With MACE-MPA-0 (machine-learned potential), we obtain for neutral Vac_S in zinc blende ZnS (in the zinc-rich limit, using a cell of 32 atoms) a defect formation energy of 2.22 eV.

With PBEsol+D3, we obtain for neutral Vac_Te in Al₂TeSe [R3m] (supercell size: 28 atoms, reference: pure elements) (remark: doubtful: it includes the strain energy of another functional's geometry) a defect formation energy of 1.86 eV.

Calculations on neutral Liᵢ in LiCl [Immm] ((110) biaxial strain ε = +1.6%, 32-atom cell, Cl-rich limit) with PBEsol yield a defect formation energy of 6.60 eV.

Calculations on neutral Vac_Mn in MnFeCoSi [F4̄3m] (supercell size: 32 atoms, reference: pure elements) with PET-OMat-S (machine-learned potential) yield a defect formation energy of 0.95 eV.

Calculations on neutral Ruᵢ in hcp Ru [P6₃/mmc] (supercell size: 36 atoms, reference: pure elements) with GFN1-xTB (tight binding) yield a defect formation energy of 7.25 eV.

With r2SCAN, we obtain for neutral Liᵢ in ScYSi₂O₇ [C2] (supercell size: 33 atoms, reference: pure elements) a defect formation energy of 1.50 eV.

Calculations on neutral Vac_Zr in ZrTiN₂ [P4/mmm] (supercell size: 32 atoms, reference: pure elements) with PET-MAD-S 1.6 (machine-learned potential) yield a defect formation energy of 3.51 eV.

Calculations on neutral N_C in Hf₂TiCN₂ [Imm2] (supercell size: 30 atoms, reference: pure elements) with r2SCAN (remark: doubtful: it includes the strain energy of another functional's geometry) yield a defect formation energy of -1.47 eV.